SnGe2SiO8 in Cmm2 by HSE06 -> calculated largest spacing between adjacent energy levels near the Fermi level 3.259 eV, calculated occupied-unoccupied gap 3.259 eV
rutile germanium oxide, neutral native O interstitial (O$_{i}$), calculated in a cell of 24 atoms by PBE0@PBE -> calculated largest spacing between adjacent energy levels near the Fermi level 4.353 eV, calculated occupied-unoccupied gap 4.353 eV; vs experimental value: undoped GeO2 (rutile, P42/mnm): band gap = 4.68 eV
ordered Ge$_{0.1}$Si$_{0.9}$ in I$\bar{4}$m2, No. 119 by PBEsol -> calculated largest spacing between adjacent energy levels near the Fermi level 0.400 eV, calculated occupied-unoccupied gap 0.400 eV
ordered WS$_{0.5}$Se$_{1.5}$ in P$\bar{6}$m2, No. 187, Se-site Te (TeSe) (site 3 of 3), 1 out of 18 by r2SCAN+D3(BJ) (remark: doubtful) -> calculated largest spacing between adjacent energy levels near the Fermi level 0.537 eV
Cd$_{2}$Sn$_{2}$GeO$_{8}$ in P$\bar{1}$, No. 2, Sn-site Cr (CrSn), 1 out of 4 by HSE06 (remark: doubtful) -> calculated largest spacing between adjacent energy levels near the Fermi level 2.189 eV
ordered In$_{0.2}$Ga$_{0.6}$Al$_{0.2}$P in R3m, No. 160 by HSE03 -> calculated largest spacing between adjacent energy levels near the Fermi level 1.843 eV, calculated occupied-unoccupied gap 1.843 eV
ordered CdSe$_{0.5}$S$_{0.5}$ in P$\bar{4}$m2, No. 115 by HSE06@PBE -> calculated largest spacing between adjacent energy levels near the Fermi level 1.713 eV, calculated occupied-unoccupied gap 1.713 eV
GeCrTe$_{3}$, 2D form by HSE06 -> calculated largest spacing between adjacent energy levels near the Fermi level 0.975 eV, calculated occupied-unoccupied gap 0.975 eV, maximum spin magnetic moment on a single atom 3.362 μB